Computed values

Q: What does r²SCAN+rVV10 on rescaled rev-vdW-DF2 geometries give for the IrAl(110) slab with one S atom substituted at the Al site 4.4 Å below its Al/Ir-terminated surface (remark: the same calculation in rev-vdW-DF2 missed its lab check on pure metals)?
A: The substitution energy (S taken from gaseous H2S minus H2, Al returned to solid Al) is 4.86 eV.

Q: What does RPBE on rescaled rev-vdW-DF2 geometries give for hafnium replacing one host atom in the outermost plane of the iridium (100) surface (remark: the same calculation in rev-vdW-DF2 missed its lab check on pure metals; the real surface reconstructs, unlike this one)?
A: The substitution energy (Hf taken from solid Hf, Ir returned to solid Ir) is -2.60 eV and the segregation energy (from the like site 3.8 Å deep, negative if this site is favored) is -0.47 eV.